Crystal & Symmetry & Case & measured & Functional & Remark & Result \\
\hline
Sr3LaMnCrO8 & Amm2 & - & - & r²SCAN+U & - & E_form -2.97 eV per atom \\
K2PtS2 & Immm & start: r²SCAN & - & G0W0@r²SCAN & - & minimum direct band gap Eg (G0W0 on r2SCAN) 3.44 eV; offset of the smallest direct gap above the band gap in G0W0 starting from r2SCAN 0.65 eV \\
B8Se6S9 & P6_3/m & - & - & HSE06+D3 & - & V/N 26.8 Å3/atom \\
BaP7 & P-1 & - & - & hybrid DFT (HSE06) & - & theoretical minimum direct band gap 2.42 eV \\
Ga3Al3O6N2 & R-3m & - & - & DFT (r2SCAN) & - & calculated density 5.12 g/cm3; energy relative to competing phases 124 meV atom⁻¹; cohesive energy (E_coh) 5.49 eV per atom \\
Ta2TeSe3 & P6_3mc & - & - & vdW-DF-cx & the magnetic order is undecided & net spin moment 0.07 μ_B/atom \\
Al2Se3 & Pca2_1 & - & Al2Se3 (defect wurtzite, P63mc): band gap = 3.1 eV (300 K); Al2Se3 (α): density = 3.91 g/cm³ & HSEsol & - & theoretical minimum direct band gap 3.47 eV; calculated density 3.64 g/cm3; energy relative to competing phases 36 meV atom⁻¹ \\
Cs2PdAs2 & Cmcm & - & - & DFT (r2SCAN) & - & V/N 34.4 Å3/atom \\
WOCl2 & P4_2/mcm & - & - & r²SCAN+U+rVV10 & - & current spin polarization along the optimal direction 0.0 %; maximum altermagnetic splitting ΔE_max 0.00 eV; mean altermagnetic band splitting 0.000 eV; energy of the lowest non-altermagnetic order relative to the lowest altermagnetic order 0.0 meV per magnetic atom \\
Ba2HgCdTe4 & I-42m & - & - & DFT (r2SCAN) & - & V/N 33.9 Å3/atom \\
MnWN2 & Pbcm & - & - & DFT (r2SCAN) & - & theoretical minimum direct band gap 0.71 eV \\
CoZnH3 & Pm-3m & - & - & DFT (r2SCAN) & - & calculated density 6.23 g/cm3; energy relative to competing phases 201 meV atom⁻¹; cohesive energy (E_coh) 2.46 eV per atom \\
FeAl2B2 & Fmmm & - & - & DFT (r2SCAN) & - & maximum local magnetic moment 1.41 μB; saturation magnetisation μ_0M_s 0.00 T; abs((N_↑ − N_↓)/(N_↑ + N_↓)) at EF 0.0 %; magnetic energy difference ΔE = E_other − EFM (lowest-energy other order) -381 meV per magnetic atom \\
KBF4 & I4_1/a & - & KBF4 (Pnma): density = 2.5 g/cm³ (printed as relative density) & r²SCAN0 & - & theoretical minimum direct band gap 11.79 eV; calculated density 2.64 g/cm3 \\
SiAsH6I & Cm & - & - & r²SCAN+D4 & - & net spin moment 0.00 μ_B/atom \\
MoMn2Co3As3 & Imm2 & - & - & DFT (r2SCAN) & - & E_form -0.25 eV per atom \\